Computed values

- Cr-W-Pt compound CrWPt6 (P-6m2): LDA net moment 0.34 μB/atom
- Mn-Ni-Ga compound MnNiGa4 (P4/mmm), with the lattice vectors of MnNiSi4: WC net moment 0.31 μB/atom